| Formula | Case | Method | Remark | Result |
|---|---|---|---|---|
| the reaction Ru(dmbd)(CO)3* → Ru(CO)3* + dmbd* on Ru(10-15) | dmbd: 2,3-dimethylbutadiene | optB88-vdW//rev-vdW-DF2 | the same calculation in rev-vdW-DF2 missed its lab check; the path may rise further; it probably has a faster way to split; only an estimate, as no saddle converged | intrinsic activation energy of the surface step, from the adsorbed reactant 0.79 eV; ETS relative to the gas-phase reactant -3.06 eV |
| elementary step Rh(CH2CHCH2)2* + * → Rh(CH2CHCH2)(CH2CHCH)* + H* on Rh(111) | - | optB88-vdW//rev-vdW-DF2 | the same calculation in rev-vdW-DF2 missed its lab check | intrinsic activation energy of the surface step, from the adsorbed reactant 0.45 eV |
| the reaction CO* → C* + O* on Ni/Si-terminated NiSi(010) (axes b < a < c) | - | RPBE//rev-vdW-DF2 | - | intrinsic activation energy of the surface step, from the adsorbed reactant 1.45 eV; ETS relative to the gas-phase reactant 0.59 eV |
| the reaction HCOOH* → HCO* + OH* on Co(0001) | - | RPBE//rev-vdW-DF2 | the barrier may be far too high, as the path may not begin at the reactant's lowest pose | intrinsic activation energy of the surface step, from the adsorbed reactant 1.09 eV; ETS relative to the gas-phase reactant 1.05 eV |
| the reaction PO* → O* + P* on Al-terminated Al3Ta(110) | - | rev-vdW-DF2 | this method missed its lab check; the saddle is mainly another motion than the bond's breaking | intrinsic activation energy of the surface step, from the adsorbed reactant 0.15 eV |
| splitting of surface-bound HCl into adsorbed chlorine and hydrogen atoms on Si-terminated tetragonal WSi2(112) | - | RPBE//rev-vdW-DF2 | - | intrinsic activation energy of the surface step, from the adsorbed reactant 0.28 eV; ETS relative to the gas-phase reactant 0.29 eV |
| SiBrCl3(a) → SiBrCl2(a) + Cl(a) on the Si-terminated (110) face of Mo5Si3 | - | RPBE//rev-vdW-DF2 | the reactant is unbound in this method, so this means little | intrinsic activation energy of the surface step, from the adsorbed reactant 0.81 eV |
| Al(CH3)I2(ads) → AlI2(ads) + CH3(ads) on γ-TiAl(110) with Al termination | - | optB88-vdW//rev-vdW-DF2 | the same calculation in rev-vdW-DF2 missed its lab check | intrinsic activation energy of the surface step, from the adsorbed reactant 0.30 eV; ETS relative to the gas-phase reactant -1.60 eV |
| elementary step CH3CCH* + * → CH3CC* + H* on Mo(321) | - | optB88-vdW//rev-vdW-DF2 | the same calculation in rev-vdW-DF2 missed its lab check | intrinsic activation energy of the surface step, from the adsorbed reactant 0.74 eV; ETS relative to the gas-phase reactant -2.85 eV |
| fragmentation of adsorbed CH2C(C)CH into CH2CC and CH adspecies on Si-terminated t-MoSi2(112) | - | rev-vdW-DF2 | this method missed its lab check; the surface itself rearranges | intrinsic activation energy of the surface step, from the adsorbed reactant 2.11 eV |
| Al(C2H5)I(ads) → Al(C2H5)(ads) + I(ads) on Al3Sc(111) with mixed Al/Sc termination | - | rev-vdW-DF2 | this method missed its lab check | intrinsic activation energy of the surface step, from the adsorbed reactant 0.03 eV |
| HCN(ads) → CN(ads) + H(ads) on CoAl(110) with mixed Al/Co termination | - | r2SCAN+rVV10//rev-vdW-DF2 | the same calculation in rev-vdW-DF2 missed its lab check; the slab's lower magnetic state isn't used | intrinsic activation energy of the surface step, from the adsorbed reactant 1.04 eV; ETS relative to the gas-phase reactant -1.63 eV |
| dissociation of SiN(C(CH3)(NCH3))(CH3)* into Me-amd* and Si* on the Ir(111) surface | Me-amd: N,N'-dimethylacetamidinate | rev-vdW-DF2 | this method missed its lab check | intrinsic activation energy of the surface step, from the adsorbed reactant 0.10 eV |
| Ta(NH2)F2* → Ta(HF)(NH)F* on the N-terminated ε-TaN(10-11) surface | - | rev-vdW-DF2 | this method missed its lab check | intrinsic activation energy of the surface step, from the adsorbed reactant 2.10 eV |
| elementary step C2H4* → CH2CH* + H* on the Ru/Si-terminated (110) surface of RuSi in the CsCl structure type | - | RPBE//rev-vdW-DF2 | - | intrinsic activation energy of the surface step, from the adsorbed reactant 1.05 eV; ETS relative to the gas-phase reactant 0.76 eV |
| reaction Al(CH3CH(CH2)CH3)3Cl* → Al(CH3CH(CH2)CH3)2Cl* + CH3CH(CH2)CH3* on Al-terminated θ-CuAl2(001) | - | rev-vdW-DF2 | this method missed its lab check; only an estimate, as no saddle converged | intrinsic activation energy of the surface step, from the adsorbed reactant 0.38 eV |